Computed values

Q: What does r²SCAN give for undissociated screw dislocation with interstitial F at its core, in GaAs in F-43m (Burgers vector 1/2⟨110⟩, line along ⟨110⟩, core structure: glide set, reconstructed with a double period, one defect per 16.0 Å of line) (remark: this method missed its lab check in Si)?
A: The defect–dislocation interaction energy at E_F = E_g/2 above the VBM, attraction counted as positive, charge +1 at the core and -1 in bulk is 1.82 eV.

Q: What does r2SCAN+rVV10 give for a C atom (in C5MoO5; bonded to O and Mo, and to 3 Co of the surface) of the adsorbed product of the step Mo(CO)6 → Mo(CO)5* + CO* on clean (0001) surface of cobalt (surface coverage 1.19 nm⁻²) (remark: the product may have lower forms)?
A: The r(C-O) is 1.22 Å, the r(C-Mo) is 2.14 Å, the shortest C–Co bond length to the surface is 2.00 Å, the maximum bond length r_max(C–Co_surf) is 2.25 Å and the z − z(top heavy atom of the adsorbate-free surface) is 1.7 Å.

Task: estimate the DD-r2SCAN result for Ta on Hf's site next to interstitial O in HfZrO4 in Pc (an ordered alloy, in its lowest form at each charge) (remark: not checked against measurements).
Answer: lowest of the three principal elastic dipole components, charge -1, Fermi level pinned to the VBM (positive = lattice dilation) -5.0 eV, intermediate principal double-force moment of the defect (elastic dipole, positive = expansive), charge -1, Fermi level at the top of the valence band -1.3 eV and elastic dipole tensor, max. principal value (q = -1, E_F at VBM, > 0 for expansion) 13.8 eV

Q: What does r2SCAN+rVV10 on rev-vdW-DF2 geometries give for an ordered monolayer of the phosphonic acid C18H39O3P (R-PO(OH)2 → RPO3H* + ½ H2, R = octadecyl) on bare Pt(111) (4.28 molecules per nm², 2 per cell) (remark: this kind of calculation missed its lab check; such changes were mostly too negative)?
A: The work function change upon coating is -1.87 eV.

Q: What does GGA-PBEsol give for the band of the symmetric Hf-O stretch of OH bonded to two Hf (2 modes per cell) at the reacting site after the step O-H* + HfCl4 → O-HfCl3* + HCl on a-HfO2 (6.7 OH/nm²) (1.2 nm² per periodic cell) (remark: not checked against measurements; one small patch, and a learned potential made the glass; the product may have lower forms; less sure, as it couples to atoms that were held; rough, from few k-points)?
A: The sum of the two in-plane components of the infrared intensity per cell is 65 km/mol.

Q: What does rev-vdW-DF2 give for the dissociation of adsorbed SiH4 into adsorbed SiH3 and H on CH2CHCH2-precovered Ni/Si-terminated NiSi(111) (1.7 CH2CHCH2/nm²) (slab cell with a surface area of 1.16 nm²) (remark: this method missed its lab check on clean surfaces' barriers)?
A: The reverse barrier referenced to the products adsorbed separately is 1.29 eV and the transition-state energy relative to the gas-phase reactant is -0.17 eV.

Q: What does RPBE ΔSCF on r2SCAN+rVV10 geometries give for an O atom (in C9H21O3Ti; bonded to C and Ti; one of 2 alike) of reacted Ti(OiPr)4 (split into C9H21O3Ti (on Mo and O) and C3H7O (on Mo)) on O-covered Mo(110) (0.50 ML, threefold sites, 2×1) (surface coverage 0.55 nm⁻²) (remark: not checked against measurements; other products may be lower)?
A: The core-level O 1s binding-energy shift (relative to O bonded to C and Ti in gaseous Ti(OiPr)4, after adding the adsorbate-free surface's work function) is -0.36 eV.

Q: What does r2SCAN+rVV10//rev-vdW-DF2 give for the reaction Ni(CH2CHCH2)(Cp)* → Ni(CH2CHCH2)* + (Cp)* on Al/Ni-terminated NiAl(110) precovered with 2.1 CH3CH(CH2)CH3 per nm² (0.94 nm² cell) (remark: the same calculation in rev-vdW-DF2 missed its lab check on clean surfaces' barriers; DFT didn't follow the whole path; the clean surface's value is doubtful; it binds differently on the clean surface)?
A: The transition-state energy relative to that on the clean surface, both referenced to the gas phase is -0.56 eV.

Q: What does r²SCAN give for Y migration by the vacancy mechanism in ZrN in Fm-3m (on Zr's site, paired with a vacancy of Zr) (remark: not checked against measurements)?
A: The E_b(solute–vacancy), with E_b > 0 for attraction is 0.03 eV.

Q: What does harmonic transition-state theory on optB88-vdW//rev-vdW-DF2 give for the reaction Ir(cyclo[CCH2CH2CHCHCH2CH2CH])(MeCp)* → Ir(MeCp)* + cyclo[CCH2CH2CHCHCH2CH2CH]* on Ir(111) precovered with 3.7 N per nm² (1.61 nm² cell) (remark: the same calculation in rev-vdW-DF2 missed its lab check on clean surfaces' barriers; DFT didn't follow the whole path)?
A: The log10(k_rev/s⁻¹) at 300 °C, per site at unit coverages is -5.8.

Task: estimate the r2SCAN + harmonic transition-state theory result for H hopping between interstitial positions in TaSi2 in P6_222 (slowest diffusion direction, in the (001) plane, tunneling neglected) (remark: not checked against measurements).
Answer: common logarithm of the diffusion constant in m² s⁻¹ at 100 °C -12.9, common logarithm of the diffusion constant in m² s⁻¹ at 400 °C -10.0, common logarithm of the diffusion constant in m² s⁻¹ at 800 °C -8.7, Arrhenius activation energy E_a of diffusion at 400 °C 0.47 eV and log₁₀[D₀/(m² s⁻¹)] at 400 °C -6.5

Q: What does one-shot HSE06 on r2SCAN+rVV10 orbitals and geometries give for a free-standing wurtzite (P6_3mc) GaN(0001) slab with 7 cation layers (2×2 supercell, 3 OH⁻ adsorbed on the positive surface and as many H⁺ on the negative surface per 35 Å² cell) (remark: not checked against measurements; sensitive to the arrangement of H; the k-mesh can miss a band edge)?
A: The ionization energy I at the face with positive polarization charge is 5.69 eV, the E_vac − E_VBM at the negative polar surface is 4.73 eV, the E_vac − E_CBM at the positive polar face is 2.62 eV, the electron affinity of the negative polar surface is 1.66 eV and the theoretical energy gap (counting any surface states) is 3.07 eV.

Q: What does r²SCAN give for O diffusing along the Σ11 (113)[1-10] STGB of fcc Ag (remark: this method missed its lab check)?
A: The energy of substitutional O above the most favourable O configuration there is 0.68 eV and the ΔE(O_i) relative to the most stable O state there is 0.00 eV.

Task: estimate the rev-vdW-DF2 result for SiHI2 on Si-terminated MnP-type RhSi(011) (cell axes b < a < c) pre-covered with 8.8 Cl/nm² (slab cell with a surface area of 1.58 nm²).
Answer: d(Si_ads–Rh_surf), shortest 2.35 Å, d(H_ads–Rh_surf), shortest 1.69 Å, d(I_ads–Rh_surf), shortest 2.68 Å, d_max(I-Si) within the adsorbate 2.79 Å and length of the Si–H bond in the adsorbed state 1.77 Å

Task: estimate the HISS result for C on Ga's site with added H near the interface of Si3N4 on the polar faces of GaN (in the GaN, 3.7 Å away from interface 1 with Si3N4, gallium face (0001)) (remark: one site in one model; a metastable level in HSE06; the passivant doesn't stay bonded at the defect; the same calculation in HSE06 missed its lab check).
Answer: (+2/+1) charge transition level above the VBM of GaN 2.53 eV and (+1/0) charge transition level above the VBM of GaN 2.22 eV

Task: estimate the HSE result for Cl on O's site next to Zr on Al's site in alpha-Al2O3 in R-3c (charge +1, spin 1/2, about C1 symmetry, nucleus: Cl with 3 Al at 2.13 to 2.27 Å and 1 Zr at 2.39 Å, part of the defect, 2.39 Å from the atom with the most spin) (remark: the isotropic part lacks core polarization; in a test radical the isotropic part was over 25% off the all-electron value).
Answer: smallest-magnitude principal component of A(³⁵Cl) 0.92 MHz, principal component of A(³⁵Cl) with the second-largest magnitude -1.61 MHz and ³⁵Cl principal hyperfine coupling constant of largest magnitude -3.76 MHz